Computed values

At the optB88-vdW//r2SCAN+rVV10 level, the reaction OH* + EtOH → OEt* + H2O (EtOH = ethanol) on amorphous MoO₃ with 4.1 OH/nm² (model of the native oxide on Mo) (surface cell area 1.46 nm²) (remark: not checked against measurements; one patch of a glass that a learned potential made) shows an overall reaction energy, separated reactants to separated products of -0.25 eV.